First-principles data

Within r2SCAN+U, K2WCl2F4 (space group C2/m) is found to have a number of 2p electrons per fluorine atom in filled states of 5.6 and a band center ε_2p − E_VBM of occupied F states of -4.69 eV. Ti6RhTe2 (space group P-62m) was studied in DFT-r2SCAN, where its number of 5p electrons per tellurium atom in filled states equals 4.3 and its normalized first moment of the occupied Te 5p projected density of states about EF equals -5.31 eV. C10H11N3O2S (space group Cc) was studied in r2SCAN+rVV10, where its number of 2p electrons per nitrogen atom in filled states equals 3.6, its band center ε_2p − E_VBM of occupied N states equals -5.40 eV, its number of 3p electrons per sulfur atom in filled states equals 3.9 and its band center ε_3p − E_VBM of occupied S states equals -2.82 eV. Rb2CuClF3 (space group Aea2) was studied in r2SCAN+U, where its number of 4p electrons per rubidium atom in filled states equals 6.0, its band center ε_4p − E_VBM of occupied Rb states equals -8.15 eV, its number of 3d electrons per copper atom in filled states equals 9.1, its band center ε_3d − E_VBM of occupied Cu states equals -2.73 eV, its number of 3p electrons per chlorine atom in filled states equals 5.7 and its band center ε_3p − E_VBM of occupied Cl states equals -1.17 eV. CaPdPtGa5 (space group Imm2) was studied in DFT-r2SCAN, where its number of 4d electrons per palladium atom in filled states equals 9.3, its normalized first moment of the occupied Pd 4d projected density of states about EF equals -3.94 eV, its number of 5d electrons per platinum atom in filled states equals 9.0, its normalized first moment of the occupied Pt 5d projected density of states about EF equals -4.05 eV, its number of 4s electrons per gallium atom in filled states equals 1.1 and its normalized first moment of the occupied Ga 4s projected density of states about EF equals -6.59 eV. Within DFT-r2SCAN, La3Sc2S7 (space group Cm) is found to have a number of 5d electrons per lanthanum atom in filled states of 1.8, a number of 4f electrons per lanthanum atom in filled states of 0.2, a normalized first moment of the occupied La 4f projected density of states about EF of -3.34 eV, a number of 3d electrons per scandium atom in filled states of 1.6, a number of 3p electrons per sulfur atom in filled states of 4.7 and a normalized first moment of the occupied S 3p projected density of states about EF of -4.04 eV. W3B (space group Cmcm) was studied in DFT-r2SCAN, where its number of 5d electrons per tungsten atom in filled states equals 4.9, its normalized first moment of the occupied W 5d projected density of states about EF equals -3.21 eV, its number of 2p electrons per boron atom in filled states equals 2.7 and its normalized first moment of the occupied B 2p projected density of states about EF equals -4.48 eV. Within r2SCAN+rVV10, IrIn3F (space group Cmmm) is found to have a number of 5d electrons per iridium atom in filled states of 8.2, a normalized first moment of the occupied Ir 5d projected density of states about EF of -2.51 eV, a number of 5s electrons per indium atom in filled states of 1.3, a normalized first moment of the occupied In 5s projected density of states about EF of -4.79 eV, a number of 5p electrons per indium atom in filled states of 1.4 and a normalized first moment of the occupied In 5p projected density of states about EF of -2.84 eV. Sr2Sc2Sn2O (space group I4/mmm) was studied in DFT-r2SCAN, where its number of 3d electrons per scandium atom in filled states equals 1.6, its normalized first moment of the occupied Sc 3d projected density of states about EF equals -2.65 eV, its number of 5s electrons per tin atom in filled states equals 1.6, its normalized first moment of the occupied Sn 5s projected density of states about EF equals -7.38 eV, its number of 5p electrons per tin atom in filled states equals 3.9 and its normalized first moment of the occupied Sn 5p projected density of states about EF equals -1.81 eV. GePSe (space group Pnna) was studied in r2SCAN+rVV10, where its number of 4s electrons per germanium atom in filled states equals 1.3, its band center ε_4s − E_VBM of occupied Ge states equals -9.27 eV, its number of 4p electrons per germanium atom in filled states equals 2.3, its number of 3p electrons per phosphorus atom in filled states equals 3.4, its band center ε_3p − E_VBM of occupied P states equals -3.07 eV and its number of 4p electrons per selenium atom in filled states equals 4.3. Within r2SCAN+rVV10, 2H-NbSe2 is found to have a number of 4d electrons per niobium atom in filled states of 4.1, a number of 4p electrons per selenium atom in filled states of 4.3 and a normalized first moment of the occupied Se 4p projected density of states about EF of -3.05 eV. Lu2Ni3Si5 (space group Ibam) was studied in DFT-r2SCAN, where its number of 3p electrons per silicon atom in filled states equals 2.9 and its normalized first moment of the occupied Si 3p projected density of states about EF equals -4.57 eV. Within DFT-r2SCAN, RhIr5Al6 (space group Cmmm) is found to have a number of 4d electrons per rhodium atom in filled states of 8.5, a normalized first moment of the occupied Rh 4d projected density of states about EF of -3.83 eV, a number of 5d electrons per iridium atom in filled states of 8.2, a normalized first moment of the occupied Ir 5d projected density of states about EF of -4.16 eV, a number of 3p electrons per aluminum atom in filled states of 2.1 and a normalized first moment of the occupied Al 3p projected density of states about EF of -5.62 eV. RaAl2As2O7 (space group R32) was studied in DFT-r2SCAN, where its number of 2p electrons per oxygen atom in filled states equals 5.1 and its band center ε_2p − E_VBM of occupied O states equals -2.67 eV. Ba5Y2Al2ZrO13 (space group P63/mmc) was studied in DFT-r2SCAN, where its number of 5p electrons per barium atom in filled states equals 5.9, its band center ε_5p − E_VBM of occupied Ba states equals -11.16 eV, its number of 4d electrons per yttrium atom in filled states equals 1.3, its band center ε_4d − E_VBM of occupied Y states equals -2.21 eV, its number of 3p electrons per aluminum atom in filled states equals 0.8 and its band center ε_3p − E_VBM of occupied Al states equals -2.67 eV. C24H22CuN4O8 (space group P-1) was studied in r2SCAN+rVV10, where its number of 2p electrons per carbon atom in filled states equals 2.7, its band center ε_2p − E_VBM of occupied C states equals -5.26 eV, its number of 2p electrons per oxygen atom in filled states equals 4.7 and its band center ε_2p − E_VBM of occupied O states equals -4.05 eV. Rb2KYF6 (space group P21/c) was studied in DFT-r2SCAN, where its number of 4p electrons per rubidium atom in filled states equals 6.0, its band center ε_4p − E_VBM of occupied Rb states equals -6.74 eV, its number of 3p electrons per potassium atom in filled states equals 6.0, its band center ε_3p − E_VBM of occupied K states equals -8.92 eV, its number of 4d electrons per yttrium atom in filled states equals 1.0 and its band center ε_4d − E_VBM of occupied Y states equals -1.13 eV. Within DFT-r2SCAN, La2Ag3InGa4 (space group P-4m2) is found to have a number of 4p electrons per gallium atom in filled states of 2.3 and a normalized first moment of the occupied Ga 4p projected density of states about EF of -2.55 eV. Sr3GaSb3 (space group P21/c) was studied in r2SCAN+rVV10, where its number of 4s electrons per gallium atom in filled states equals 1.2, its band center ε_4s − E_VBM of occupied Ga states equals -7.20 eV, its number of 4p electrons per gallium atom in filled states equals 2.2, its number of 5s electrons per antimony atom in filled states equals 1.7, its band center ε_5s − E_VBM of occupied Sb states equals -8.73 eV and its number of 5p electrons per antimony atom in filled states equals 4.4. AlSe (space group P-6m2) was studied in r2SCAN+rVV10, where its number of 3p electrons per aluminum atom in filled states equals 1.8, its number of 4p electrons per selenium atom in filled states equals 4.5 and its band center ε_4p − E_VBM of occupied Se states equals -3.28 eV. Within DFT-r2SCAN, LiSr3OsO6 (space group R-3c) is found to have a number of 5d electrons per osmium atom in filled states of 5.3, a band center ε_5d − E_VBM of occupied Os states of -4.25 eV, a number of 2p electrons per oxygen atom in filled states of 5.2 and a band center ε_2p − E_VBM of occupied O states of -3.07 eV. Within DFT-r2SCAN, Sc3MgZn4 (space group I4/mmm) is found to have a number of 3d electrons per scandium atom in filled states of 2.3, a normalized first moment of the occupied Sc 3d projected density of states about EF of -1.63 eV, a number of 3d electrons per zinc atom in filled states of 9.9 and a normalized first moment of the occupied Zn 3d projected density of states about EF of -7.37 eV. Mg3In7 (space group C2/m) was studied in DFT-r2SCAN, where its number of 5s electrons per indium atom in filled states equals 1.3, its normalized first moment of the occupied In 5s projected density of states about EF equals -5.01 eV, its number of 5p electrons per indium atom in filled states equals 2.2 and its normalized first moment of the occupied In 5p projected density of states about EF equals -3.39 eV. Within DFT-r2SCAN, La3Pt4In2Ge2 (space group P-3m1) is found to have a number of 5d electrons per lanthanum atom in filled states of 2.0, a normalized first moment of the occupied La 5d projected density of states about EF of -2.67 eV, a number of 4f electrons per lanthanum atom in filled states of 0.2, a normalized first moment of the occupied La 4f projected density of states about EF of -1.95 eV, a number of 5d electrons per platinum atom in filled states of 9.0 and a normalized first moment of the occupied Pt 5d projected density of states about EF of -3.21 eV. Within DFT-r2SCAN, LaYRh4Ge4 (space group P4/mmm) is found to have a number of 4d electrons per rhodium atom in filled states of 8.3, a normalized first moment of the occupied Rh 4d projected density of states about EF of -3.16 eV, a number of 4s electrons per germanium atom in filled states of 1.3, a normalized first moment of the occupied Ge 4s projected density of states about EF of -9.58 eV, a number of 4p electrons per germanium atom in filled states of 2.8 and a normalized first moment of the occupied Ge 4p projected density of states about EF of -3.85 eV. Within DFT-r2SCAN, CaPd3Si2 (space group Imma) is found to have a number of 4d electrons per palladium atom in filled states of 9.4, a normalized first moment of the occupied Pd 4d projected density of states about EF of -4.04 eV, a number of 3p electrons per silicon atom in filled states of 3.0 and a normalized first moment of the occupied Si 3p projected density of states about EF of -4.24 eV. CrI2Br (space group C2/m) was studied in r2SCAN+U+rVV10, where its number of 3d electrons per chromium atom in filled states equals 4.6, its band center ε_3d − E_VBM of occupied Cr states equals -2.69 eV, its number of 5p electrons per iodine atom in filled states equals 5.2, its band center ε_5p − E_VBM of occupied I states equals -2.15 eV, its number of 4p electrons per bromine atom in filled states equals 5.4 and its band center ε_4p − E_VBM of occupied Br states equals -2.89 eV. Within DFT-r2SCAN, CrCoP (space group P-62m) is found to have a number of 3d electrons per chromium atom in filled states of 5.1, a normalized first moment of the occupied Cr 3d projected density of states about EF of -2.57 eV, a number of 3d electrons per cobalt atom in filled states of 7.9, a normalized first moment of the occupied Co 3d projected density of states about EF of -2.41 eV, a number of 3p electrons per phosphorus atom in filled states of 3.8 and a normalized first moment of the occupied P 3p projected density of states about EF of -5.62 eV. Within r2SCAN+U, CeCmV2O8 (space group I-4m2) is found to have a Cm 5f orbital occupancy per atom of 7.1, a center of gravity of occupied Cm 5f states relative to the valence band edge Ev of -2.84 eV, a number of 3d electrons per vanadium atom in filled states of 2.9, a band center ε_3d − E_VBM of occupied V states of -5.86 eV, a number of 2p electrons per oxygen atom in filled states of 4.8 and a band center ε_2p − E_VBM of occupied O states of -4.86 eV. aragonite-type AmBO3 was studied in DFT-r2SCAN, where its number of 6d electrons per americium atom in filled states equals 1.1, its band center ε_6d − E_VBM of occupied Am states equals -4.72 eV, its number of 5f electrons per americium atom in filled states equals 6.2, its band center ε_5f − E_VBM of occupied Am states equals -0.50 eV, its number of 2p electrons per boron atom in filled states equals 1.0 and its band center ε_2p − E_VBM of occupied B states equals -5.96 eV. Within DFT-r2SCAN, MnCo5 (space group Cmmm) is found to have a number of 3d electrons per manganese atom in filled states of 5.8, a normalized first moment of the occupied Mn 3d projected density of states about EF of -2.41 eV, a number of 3d electrons per cobalt atom in filled states of 7.7 and a normalized first moment of the occupied Co 3d projected density of states about EF of -3.10 eV. Within DFT-r2SCAN, CoIr2 (space group P-3m1) is found to have a number of 3d electrons per cobalt atom in filled states of 7.6, a normalized first moment of the occupied Co 3d projected density of states about EF of -2.71 eV, a number of 5d electrons per iridium atom in filled states of 7.9 and a normalized first moment of the occupied Ir 5d projected density of states about EF of -3.78 eV.